Calculated properties

V5MoMn4 (space group P4/mmm)
functional: HSE06
density of states within about 0.2 eV of the Fermi level: 0.387 states/eV per atom

(110)-oriented VPtGa surface (space group I4mm, #107), 7.8 Å thick layer
functional: PBEsol
density of states within about 0.2 eV of the Fermi level: 0.871 states/eV per atom

BaPdAlSi2 (space group I-4m2)
functional: v2-sregTM
density of states within about 0.2 eV of the Fermi level: 0.285 states/eV per atom

RuNi2Cu2 (space group R-3m, #166)
functional: WC
density of states within about 0.2 eV of the Fermi level: 0.898 states/eV per atom